{"compound": "orthorhombic NaO4Cl", "space_group": "Cmcm", "method": "GGA-PBE", "remark": "doubtful", "formation enthalpy [eV atom⁻¹]": -0.6, "experiment": "formation enthalpy -383 kJ/mol (298 K)"}
{"compound": "CaMn₂PAs (112̄0) surface", "space_group": "P3m1, No. 156", "system": "thickness t = 7.5 Å", "method": "DFT-LDA", "WF [eV]": 4.0}
{"compound": "Na₂ZnSnO₄ (010) surface", "space_group": "C2/m, No. 12", "system": "thickness t = 6.3 Å", "method": "GGA-PBEsol", "calculated minimum direct band gap [eV]": 1.430}
{"compound": "Ag₃NbTe₃S", "space_group": "R3m, No. 160", "method": "GGA-PBEsol", "average ε∞": 7.554, "directionally averaged long-wavelength refractive index": 2.748}
{"compound": "HAlSe2", "space_group": "Pnma", "system": "neutral Se vacancy (3-fold site), 32-atom cell, from the pure elements", "method": "PBE+D3(BJ)", "remark": "doubtful: it includes the strain energy of another functional's geometry", "energy of formation [eV]": 1.2}
{"compound": "Ag₃Pd", "space_group": "Pm3̄m, No. 221", "method": "GGA-PBE", "volume [A^3/atom]": 17}
{"compound": "GeS", "system": "Sb substituting for S in a sheet, 25% Sb", "method": "r2SCAN meta-GGA", "WF [eV]": 4.3}
{"compound": "Bi₂Te₃", "space_group": "R3̄m, No. 166", "system": "atomically thin sheet, 2-layer", "method": "PBE+D3(BJ)", "average nearest-neighbor distance ⟨dNN⟩ [Å]": 3.097, "thickness between the outermost atoms [Å]": 17.72, "average interlayer spacing [Å]": 10.17}